Computed values

CsRbSnI<sub>6</sub> in F-43m, No. 216, neutral Rb monovacancy, 36-atom simulation cell by PBEsol → avg. 1NN radial relaxation around the defect (+ outward, − inward) 0.080 Å, maximum host-atom displacement 0.080 Å
RuNiAl<sub>2</sub> in Fm-3m, No. 225, neutral Al antisite on the Ru site, 32-atom simulation cell by PBEsol → avg. 1NN radial relaxation around the defect (+ outward, − inward) 0.070 Å, maximum host-atom displacement 0.070 Å
ordered Sn<sub>0.5</sub>Ge<sub>0.5</sub>O<sub>2</sub> in P-3m1, No. 164, neutral Ge monovacancy, 24-atom simulation cell by rVV10 → avg. 1NN radial relaxation around the defect (+ outward, − inward) 0.185 Å, maximum host-atom displacement 0.215 Å
Al<sub>2</sub>InGaO<sub>6</sub> in P-3m1, No. 164, neutral O monovacancy (next to 1 Al and 3 Ga), 30-atom simulation cell by PBE → avg. 1NN radial relaxation around the defect (+ outward, − inward) -0.014 Å, maximum host-atom displacement 0.623 Å
TaWS<sub>3</sub>Te in P3m1, No. 156, neutral W monovacancy, 24-atom simulation cell by rev-vdW-DF2 → avg. 1NN radial relaxation around the defect (+ outward, − inward) -0.101 Å, maximum host-atom displacement 0.288 Å
Ga<sub>2</sub>CO in P3m1, No. 156, neutral C monovacancy, 36-atom simulation cell by PBEsol → avg. 1NN radial relaxation around the defect (+ outward, − inward) 0.087 Å, maximum host-atom displacement 0.407 Å
PtAgCu<sub>3</sub> in R3m, No. 160, neutral Pt monovacancy, 35-atom simulation cell by PBE → avg. 1NN radial relaxation around the defect (+ outward, − inward) -0.047 Å, maximum host-atom displacement 0.070 Å
Ru<sub>2</sub>B<sub>3</sub> in P6<sub>3</sub>/mmc, No. 194, neutral B monovacancy (3-fold site), 40-atom simulation cell by PBE → avg. 1NN radial relaxation around the defect (+ outward, − inward) -0.073 Å, maximum host-atom displacement 0.074 Å
AlScInN3 in P3m1, neutral Al vacancy, 24-atom cell by PBE → avg. 1NN radial relaxation around the defect (+ outward, − inward) 0.146 Å, maximum host-atom displacement 0.179 Å
BiSb3S2Te4 in Cm, neutral Te vacancy (site 4 of 4), 30-atom cell by PBE+D3(BJ) → avg. 1NN radial relaxation around the defect (+ outward, − inward) -0.176 Å, maximum host-atom displacement 0.413 Å
chalcopyrite copper gallium diselenide, neutral Cu antisite on the Se site, 32-atom simulation cell by PBE → avg. 1NN radial relaxation around the defect (+ outward, − inward) 0.025 Å, maximum host-atom displacement 0.301 Å
ZnGaPS in R3m, No. 160, neutral Ga monovacancy, 28-atom simulation cell by r2SCAN → avg. 1NN radial relaxation around the defect (+ outward, − inward) 0.014 Å, maximum host-atom displacement 0.182 Å
Cu<sub>3</sub>Al in P4/mmm, No. 123, neutral Al monovacancy, 32-atom simulation cell by PBEsol → avg. 1NN radial relaxation around the defect (+ outward, − inward) -0.035 Å, maximum host-atom displacement 0.043 Å
ZrWN2 in P-6m2, neutral Zr vacancy, 32-atom cell by PBEsol → avg. 1NN radial relaxation around the defect (+ outward, − inward) -0.077 Å, maximum host-atom displacement 0.164 Å
TaNb<sub>5</sub>C<sub>2</sub>N<sub>4</sub> in P1, No. 1, neutral N monovacancy (site 3 of 4), 24-atom simulation cell by PBEsol → avg. 1NN radial relaxation around the defect (+ outward, − inward) 0.006 Å, maximum host-atom displacement 0.042 Å
Y<sub>2</sub>Sc<sub>3</sub>N<sub>5</sub> in C2/m, No. 12, neutral N monovacancy (site 3 of 3), 30-atom simulation cell by PBEsol → avg. 1NN radial relaxation around the defect (+ outward, − inward) 0.105 Å, maximum host-atom displacement 0.165 Å
LiPd<sub>7</sub> in Fm-3m, No. 225, neutral Pd monovacancy (next to 12 Pd), 32-atom simulation cell by r2SCAN → avg. 1NN radial relaxation around the defect (+ outward, − inward) -0.050 Å, maximum host-atom displacement 0.050 Å
4H-germanium in P6<sub>3</sub>/mmc, No. 194, neutral vacancy (site 2 of 2), 32-atom simulation cell by PBEsol → avg. 1NN radial relaxation around the defect (+ outward, − inward) -0.311 Å, maximum host-atom displacement 0.335 Å
PtNiGeSi in Pm, neutral Ge vacancy (8-fold site), 32-atom cell by PBE → avg. 1NN radial relaxation around the defect (+ outward, − inward) -0.056 Å, maximum host-atom displacement 0.215 Å
IrMoO<sub>5</sub> in Amm2, No. 38, neutral O monovacancy (next to 1 Ir and 2 Mo), 28-atom simulation cell by PBEsol → avg. 1NN radial relaxation around the defect (+ outward, − inward) -0.104 Å, maximum host-atom displacement 0.280 Å
Sc<sub>2</sub>Y<sub>2</sub>AlN<sub>5</sub> in R3m, No. 160, neutral Y monovacancy (site 2 of 2), 30-atom simulation cell by PBEsol → avg. 1NN radial relaxation around the defect (+ outward, − inward) 0.155 Å, maximum host-atom displacement 0.169 Å
palladium diarsenide (PdAs<sub>2</sub>) in I4/mmm, No. 139, neutral As monovacancy, 27-atom simulation cell by PBE+D3(BJ) → avg. 1NN radial relaxation around the defect (+ outward, − inward) -0.077 Å, maximum host-atom displacement 0.157 Å
Bi<sub>2</sub>Sb<sub>2</sub>S<sub>3</sub>Te<sub>3</sub> in Cm, No. 8, neutral Bi monovacancy (next to 4 S and 1 Te), 30-atom simulation cell by PBE+D3(BJ) → avg. 1NN radial relaxation around the defect (+ outward, − inward) 0.177 Å, maximum host-atom displacement 0.454 Å
PdNi<sub>3</sub>Ge<sub>2</sub>Si<sub>2</sub> in Pm, No. 6, neutral Si monovacancy (6-fold site), 32-atom simulation cell by PBEsol → avg. 1NN radial relaxation around the defect (+ outward, − inward) 0.018 Å, maximum host-atom displacement 0.153 Å
ordered Hf<sub>0.75</sub>Zr<sub>0.25</sub>O<sub>2</sub> in I-42m, No. 121, neutral Hf monovacancy (site 2 of 2), 24-atom simulation cell by PBE → avg. 1NN radial relaxation around the defect (+ outward, − inward) 0.148 Å, maximum host-atom displacement 0.190 Å
ordered Zr<sub>0.25</sub>Ti<sub>0.75</sub>Si<sub>2</sub> in Amm2, No. 38, neutral Si monovacancy (next to 6 Si, 4 Ti and 2 Zr), 36-atom simulation cell by r2SCAN → avg. 1NN radial relaxation around the defect (+ outward, − inward) -0.032 Å, maximum host-atom displacement 0.219 Å
Li<sub>6</sub>Cl<sub>5</sub>Br in P2/m, No. 10, neutral Cl monovacancy (site 2 of 3), 24-atom simulation cell by PBEsol → avg. 1NN radial relaxation around the defect (+ outward, − inward) -0.021 Å, maximum host-atom displacement 0.030 Å
BaPbZr<sub>2</sub>O<sub>6</sub> in Amm2, No. 38, neutral O monovacancy (3-fold site), 30-atom simulation cell by PBEsol → avg. 1NN radial relaxation around the defect (+ outward, − inward) 0.004 Å, maximum host-atom displacement 0.343 Å
niobium nitride (NbN) in Amm2, No. 38, neutral Nb monovacancy, biaxially strained by -0.75% in the (11-20) plane, cell of 32 atoms by PBE → avg. 1NN radial relaxation around the defect (+ outward, − inward) 0.110 Å, maximum host-atom displacement 0.147 Å
In<sub>2</sub>AlPAs<sub>2</sub> in Cm, No. 8, neutral P monovacancy, 30-atom simulation cell by r2SCAN → avg. 1NN radial relaxation around the defect (+ outward, − inward) -0.035 Å, maximum host-atom displacement 0.491 Å
GeSi<sub>4</sub>C<sub>4</sub>Sn in Cm, No. 8, neutral Si monovacancy (site 3 of 4), 30-atom simulation cell by PBEsol → avg. 1NN radial relaxation around the defect (+ outward, − inward) -0.004 Å, maximum host-atom displacement 2.926 Å
MgZnO2 in P3m1, neutral Zn vacancy, under +1.5% of biaxial strain in the (0001) plane, 36-atom cell by LDA → avg. 1NN radial relaxation around the defect (+ outward, − inward) 0.277 Å, maximum host-atom displacement 0.569 Å